Calculated properties

* monoclinic Na2CaCdF6 (space group No. 14): r2SCAN meta-GGA m_h* along a 3.9 m_0, hole eff. mass (b direction) 4.0 m_0
* monoclinic Rb3YNp2Te6 (space group No. 12): r2SCAN+rVV10 hole eff. mass (b direction) 1.5 m_0, hole effective mass m_h* at 9° from [100] 3.1 m_0, valence-band hole effective mass at an angle of 9° to the reciprocal axis c* 7.6 m_0
* monoclinic NaEuPS4 (space group No. 11): r2SCAN meta-GGA hole eff. mass (b direction) 27 m_0
* orthorhombic Li2O2 (space group No. 71): r2SCAN meta-GGA m_h* along a 1.2 m_0, hole eff. mass (b direction) 2.4 m_0, m*_h,∥c 6.5 m_0
* orthorhombic Ba4CoTa10O30 (space group No. 44): r2SCAN+U m*_h,∥c 1.8 m_0, m_h* along a 1.9 m_0, hole eff. mass (b direction) 7.0 m_0
* trigonal K3ScPu2O9 (space group No. 164): r2SCAN meta-GGA ab-plane hole mass 3.7 m_0, m*_h,∥c 24 m_0
* monoclinic BaFe2Nb2(PO4)6 (space group No. 14): r2SCAN+U hole eff. mass (b direction) 3.2 m_0, effective mass of holes at 2° to the c-axis 14 m_0
* tetragonal Ba4Sm2Cu2O9 (space group No. 118): r2SCAN meta-GGA m*_h,∥c 0.37 m_0
* orthorhombic CrVO4 (space group No. 74): r2SCAN+U hole eff. mass (b direction) 1.6 m_0, m*_h,∥c 1.6 m_0, m_h* along a 1.8 m_0
* orthorhombic MgZrMo3O12 (space group No. 33): r2SCAN meta-GGA m*_h,∥c 6.3 m_0, m_h* along a 12 m_0, hole eff. mass (b direction) 28 m_0
* Rb3KTl2Cl6 (space group C2/m): r2SCAN+rVV10 hole effective mass m_h* at 17° from [100] 4.5 m_0, hole eff. mass (b direction) 8.7 m_0, valence-band hole effective mass at an angle of 17° to the reciprocal axis c* 12 m_0
* monoclinic C7H4O3Pb (space group No. 14): r2SCAN+rVV10 effective mass of holes at 18° to the c-axis 2.4 m_0, hole eff. mass (b direction) 3.9 m_0, hole effective mass at 18° from the a* axis 5.5 m_0
* monoclinic YSiSe3 (space group No. 14): r2SCAN meta-GGA valence-band hole effective mass at an angle of 7° to the reciprocal axis c* 0.47 m_0, hole effective mass m_h* at 7° from [100] 1.5 m_0, hole eff. mass (b direction) 2.3 m_0
* RuAsP (space group P2/m): r2SCAN meta-GGA hole mass along an axis tilted 5° from [10−1] 0.18 m_0, hole eff. mass (b direction) 0.29 m_0, hole mass along an axis tilted 3° from [101] 0.49 m_0
* monoclinic IrAt3 (space group No. 12): r2SCAN+rVV10 hole effective mass at 5° from the a* axis 1.5 m_0, effective mass of holes at 5° to the c-axis 2.2 m_0, hole eff. mass (b direction) 2.3 m_0
* hexagonal SrCaAs2 (space group No. 189): r2SCAN+rVV10 ab-plane hole mass 0.69 m_0, m*_h,∥c 0.44 m_0
* triclinic Na3Ni2SnO6 (space group No. 2): r2SCAN+U hole mass along an axis tilted 4° from [1−10] 1.9 m_0, hole mass along an axis tilted 4° from [110] 7.8 m_0, valence-band hole effective mass at an angle of 2° to the reciprocal axis c* 33 m_0
* monoclinic Cs2Na2IrO4 (space group No. 12): r2SCAN meta-GGA hole effective mass at 2° from the a* axis 34 m_0, effective mass of holes at 2° to the c-axis 48 m_0
* triclinic C11H12N2O3S (space group No. 2): r2SCAN+rVV10 hole eff. mass (b direction) 4.7 m_0
* triclinic Y(HSO4)3·H2O (space group No. 2): r2SCAN meta-GGA hole effective mass m_h* at 2° from [100] 7.7 m_0
* orthorhombic BPS4 (space group No. 23): r2SCAN+rVV10 m_h* along a 0.93 m_0, hole eff. mass (b direction) 1.8 m_0, m*_h,∥c 4.5 m_0
* monoclinic CuBr2 (space group No. 12): r2SCAN+rVV10 hole eff. mass (b direction) 0.35 m_0, valence-band hole effective mass at an angle of 5° to the reciprocal axis c* 24 m_0
* monoclinic K3Er2ScSe6 (space group No. 12): r2SCAN+rVV10 m_h* along a 0.47 m_0, hole eff. mass (b direction) 0.47 m_0, hole effective mass perpendicular to the ab plane 3.2 m_0
* Rb7Cu3O8 (space group P1): r2SCAN meta-GGA hole mass along an axis tilted 4° from [011] 17 m_0, hole mass along an axis tilted 22° from [1−11] 41 m_0